SevenNet-0 (machine-learned potential) predicts that Fe3Ge2Mn2N2V (space group Fmm2, orthorhombic) has a formation energy of -0.33 eV per atom.
DFT (PBEsol) predicts that a neutral Y vacancy defect (VY) (12-fold site) in Y-Ga-Al compound Y6Ga2Al (space group P-62m, hexagonal) (27-atom cell) has a density of states within about 0.4 eV of the Fermi level of 1.226 states/eV per atom.
DFT (PBEsol) gives B substituting for C in HfW2C2 (space group R-3m) (1 in 14) a substitution energy of 0.23 eV.
HISS predicts that a neutral O interstitial in MgRuAs (space group Pnma) (24-atom cell) has a density of states within about 0.4 eV of the Fermi level of 0.294 states/eV per atom.
DFT (r2SCAN) predicts that germanium carbide (space group P3m1, trigonal) has a calculated widest gap near the Fermi level of 2.145 eV and a calculated gap between filled and empty levels of 2.145 eV.
DFT (r2SCAN) predicts that the (110) surface of AtPZn2 (space group I-42d, tetragonal) (6.3 Å film) has a surface energy of 0.43 J/m².
SCAN+rVV10 gives the (110) surface of La-Y-Ag compound LaYAg2 (space group P4/mmm, tetragonal) (10.3 Å film) a density of states within about 0.2 eV of the Fermi level of 0.918 states/eV per atom.
MS1 predicts that the barium strontium lead oxide BaSr2PbO5 (space group P-42m, tetragonal) (remark: doubtful: the cell and its end members may not have kept one structure) has an energy of mixing from Ba3PbO5 and Sr3PbO5 in the P-43m structure of 4.015 meV/atom.